Formula, Space group, Functional, Atomic volume [A^3/atom]
Ti5Ru4Rh, "P4/mmm, tetragonal", r²SCAN, 14.5
HfZrPd2Ag2In2, "P-4m2, tetragonal", r²SCAN, 18.3
Tl2Ni2NpS4, "C2/m, monoclinic", r²SCAN, 22.3
RbBiGeO4, "P21/m, monoclinic", r²SCAN, 18.9
CrRh2Cu, "P4/mmm, tetragonal", r²SCAN, 13.1
CaZrCl6, "C2/m, monoclinic", r2SCAN+rVV10, 27.2
La2Ir3PdGa4, "P-4m2, tetragonal", r²SCAN, 19.0
SrCaMnTiO6, "P4mm, tetragonal", r2SCAN+U, 11.2